Computed values

rSCAN run on lanthanum titanium oxide LaTiO₃ in P3m1, keeping the LaLuO₃ lattice finished: density of states within about 0.2 eV of the Fermi level = 0.611 states/eV per atom, spin polarisation near the Fermi level = 99.92 %, largest spin moment on one atom = 0.925 μB [experiment: unstrained LaTiO3 (orthorhombic distorted perovskite, Pnma): ordered moment = 0.45 μB (for Ti)]
DFT-PBE run on TiSi2TaC4 in P3m1, +1.6% biaxial strain in the (11-20) plane finished: density of states within about 0.2 eV of the Fermi level = 0.294 states/eV per atom, energy relative to the unstrained cell = 7.257 meV/atom, mean in-plane stress, positive in tension = 6.142 GPa
DFT-PBEsol run on TaWC2 in Pmm2, +2% biaxial strain in the (001) plane finished: density of states within about 0.2 eV of the Fermi level = 0.633 states/eV per atom, mean Fermi velocity = 3.664 10⁵ m/s
DFT-PBE run on ZnCu2 in I4/mmm finished: density of states within about 0.2 eV of the Fermi level = 0.299 states/eV per atom, mean Fermi velocity = 10.88 10⁵ m/s